PBEsol gives monoclinic In5GaSb5As (space group #8) a ΔH_mix relative to In5GaAs6 (Cm) and In5GaSb6 (Cm) of 18.96 meV per atom.